Simulation summary

1. hexagonal TiTa3Se6 in P6322, #182: DFT-r2SCAN average Bader charge of Ti 1.52 e, average Bader charge of Ta 1.44 e, average Bader charge of Se -0.98 e
2. monoclinic FeVSe3 in P21, #4: r2SCAN+rVV10 average Bader charge of Fe 0.94 e, average Bader charge of V 1.39 e, average Bader charge of Se -0.78 e